According to optB88-vdW//rev-vdW-DF2, the reaction Ru(dmbd)(CO)* → Ru(CO)* + dmbd* on Ru(10-15) (dmbd: 2,3-dimethylbutadiene) (remark: this method puts whole depositions too far uphill) has a ΔrE for separately adsorbed species of -0.30 eV.